DFT results

crystal; space group; system; method; remark; result
NbC; No. 225; substitutional sodium on the niobium site; RPBE on r²SCAN geometries; "not checked against measurements; the ideal crystal is unstable in this method"; solution energy (against bulk Na and bulk Nb) 3.78 eV
amorphous InGaZnO4 (cooled at 270 K/ps); -; "O atom (bonded to 1 In and 2 Ga; 2.81 Å from the defect) at an O vacancy with one H 2.3 Å away (charge -1; as H on metal; the missing O was bonded to 2 In and 2 Zn; the metals nearest to the vacant site are Zn at 1.6 Å, In at 1.8 Å, Zn at 1.9 Å, In at 2.3 Å and Ga at 3.4 Å)"; HSE06 on r²SCAN geometries; "such values missed their lab check; a learned potential made the glass; it may ionize in a larger cell; metals trap two of the electrons, and in HSE06 such forms are almost never as stable as charge +1"; quadrupole coupling C_Q of ¹⁷O 4.27 MHz
the gas-phase dissociation CoCp(CO)(NCMe) → CoCp(CO) + MeCN; -; NCMe: acetonitrile; ωB97M-V//ωB97X-D3(BJ); "not checked against measurements; a ground state's spin is unsure"; bond dissociation energy at 0 K 0.36 eV
(001)-oriented polar orthorhombic Hf0.5Zr0.5O2 (space group Pca2_1) between short-circuited (110)-oriented tungsten electrodes; -; 8 cation planes thick, ordered alloy, bcc W strained to fit the film, abrupt single-domain model, polarization counted from cubic fluorite, polarized from bottom to top, with one added O atom in the top electrode, one per 79 Å², neutral cell, planes counted from the interface that the polarization points away from; r²SCAN+rVV10; not checked against measurements; "density of states at the Fermi level in cation plane 7 0.0060 per eV per cation; density of states at the Fermi level in cation plane 8 0.18 per eV per cation"
Mn substituting for Ti at the (113) twin boundary in C54 TiSi2; -; one solute atom per 0.72 nm², with a the shortest axis and c the longest; DFT-PBEsol; "not checked against measurements; the fracture surfaces are metastable"; Rice-Wang change in the work of separation per solute atom (negative if embrittling) (solute at its most stable site on either fracture surface) 0.47 eV
Si2H6 at the Si-terminated (111) surface of CoSi2 precovered by 1.3 iPr-amd per nm²; -; 1.49 nm² cell, iPr-amd: N,N'-diisopropylacetamidinate; optB88-vdW//rev-vdW-DF2; "the same calculation in rev-vdW-DF2 missed its lab check on clean surfaces; the clean surface's cell may differ in width"; change in adsorption energy from the clean surface (positive if weaker) -0.02 eV
α-quartz GeO2; No. 152; substitutional nitrogen on the oxygen site, net spin 1 μB at charge 0 and 0 μB at charge -1; r²SCAN + one-dimensional multiphonon theory with HSE06 coupling; "other routes probably dominate; such values missed their lab check badly, and real capture can be far faster"; direct multiphonon capture cross-section at 300 K (electron capture at charge 0) 5.9e-18 cm²
adsorbate-free Mo(110); -; "band of the twist of NH2 bonded to Mo and N (mixed with the rock of NH2 bonded to Mo and N; one mode per cell) at the reacting site after the step N2H4 → NHNH2* + H* (N2H4 dissociates at a bond to H), 1.1 nm² cell"; r²SCAN+rVV10; "not checked against measurements; the product may have lower forms"; infrared intensity (per cell, field normal to the surface) 0.0 km/mol